Formula, System, Functional, Remark, Segregation energy from substitutional solution in bulk silicon (negative when the solute is bound) [eV]
B substituting for Si at the Σ5 (310)[001] symmetric tilt grain boundary in diamond-cubic Si, "substituting for Si 1.9 Å from the boundary plane, charge 0, one solute atom per 0.94 nm²", DFT (r2SCAN), "not checked against measurements; a carrier is delocalized, so it depends on the cell's size", 0.07